r²SCAN+U predicts that tetragonal Ba₄Bi₃CuO₁₂ (space group I4/mmm, #139) has a states at the Fermi level per eV per atom of its element (Ba 5d) of 0.001, a states at the Fermi level per eV per atom of its element (Bi 6s) of 0.074, a states at the Fermi level per eV per atom of its element (Bi 6p) of 0.012, a states at the Fermi level per eV per atom of its element (Cu 3d) of 0.27 and a states at the Fermi level per eV per atom of its element (O 2p) of 0.047.

r²SCAN+rVV10 predicts that orthorhombic La₄PTe₃ (space group Cmmm, #65) has a states at the Fermi level per eV per atom of its element (La 5d) of 0.72, a states at the Fermi level per eV per atom of its element (La 4f) of 0.13, a states at the Fermi level per eV per atom of its element (P 3p) of 0.046, a states at the Fermi level per eV per atom of its element (Te 5s) of 0.003 and a states at the Fermi level per eV per atom of its element (Te 5p) of 0.066.

r²SCAN+rVV10 predicts that AgNpI6 (space group C2/m) has a states at the Fermi level per eV per atom of its element (Ag 4d) of 0.25, a states at the Fermi level per eV per atom of its element (Np 6d) of 0.010, a states at the Fermi level per eV per atom of its element (Np 5f) of 0.20 and a states at the Fermi level per eV per atom of its element (I 5p) of 0.25.

DFT (r2SCAN) predicts that monoclinic Sc₅GeSe₅ (space group C2/m, #12) has a states at the Fermi level per eV per atom of its element (Sc 3d) of 0.43, a states at the Fermi level per eV per atom of its element (Ge 4s) of 0.001, a states at the Fermi level per eV per atom of its element (Ge 4p) of 0.070 and a states at the Fermi level per eV per atom of its element (Se 4p) of 0.034.